Computed values

Calculations on the Mo_Cu + O_i defect complex in Cu in Fm3̄m (periodic simulation cell of 108 sites) with RPBE on rescaled r²SCAN geometries (remark: not checked against measurements; only an order of magnitude, with no vibrational entropy) yield a log₁₀ K_pair at 100 °C (dilute-limit equilibrium ratio of pair concentration to the product of isolated-solute concentrations, all per host atom) of 10.6 and a log₁₀ K_pair at 400 °C (dilute-limit equilibrium ratio of pair concentration to the product of isolated-solute concentrations, all per host atom) of 6.3.